Calculated properties

compound  symmetry  system  functional  calculated lowest direct band-gap energy E_dir [eV]
TiSnF8  Cmmm  sheet, 1 layer  PBE+D3(BJ)  3.900